DFT results

crystal & system & theory & remark & result \\
\hline
pristine NiSi(010) in the Pnma setting with b as the smallest lattice parameter & surface Ni atom (bonded to H and 4 Si, and to Si of the adsorbate; 0.2 Å above the adsorbate-free surface's top heavy atom) beside intact adsorbed SiH3, coverage 0.89 per nm² & PBEsol ΔSCF on r²SCAN+rVV10 geometries & its lab check passed, but had no case like this; the thin slab distorts; the surface is metastable, as it has a lower form; its calibration, in a metal, may not carry over; at best metastable, as a reacted form is lower & Ni 2p3/2 BE (vs. E$_{F}$, one-point calibration to experiment) 853.17 eV \\
pristine NiAl (110) facet & surface Ni atom (bonded to 6 Al and 4 Ni, and to Cl of the adsorbate; 0.1 Å below the adsorbate-free surface's top heavy atom; one of 2 alike) beside adsorbed atomic Cl, coverage 1.08 per nm² & PBEsol ΔSCF on r²SCAN+rVV10 geometries & its lab check passed, but had no case like this & Ni 2p3/2 BE (vs. E$_{F}$, one-point calibration to experiment) 852.43 eV; Ni 2p3/2 CLS relative to the substrate component -0.44 eV \\